Computed values

In₃Bi₃S₂Se₂Te₅ (Cm) / optB86b-vdW (remark: doubtful: it includes the strain energy of another functional's geometry) / ΔH_mix relative to Bi₆S₂Se₂Te₅ (C2/m) and In₆S₂Se₂Te₅ (C2/m): 10.96 meV per atom